Simulation summary

PBEsol with a finer k-mesh on r²SCAN+rVV10 geometries predicts that a shorted FeCAP made of (001)-oriented Pca21 Hf0.5Zr0.5O2 and Mo(110) electrodes (8 cation planes thick, ordered alloy, bcc Mo strained to fit the film, abrupt single-domain model, polarization counted from cubic fluorite, with 1/6 O removed for each outermost cation at its top interface, polarized away from the top interface) (remark: not checked against measurements; includes any change in the interface's reconstruction) has a ΔE vs. stoichiometric interface (ref. O2, 0 K, no correction) of 4.23 eV per O removed.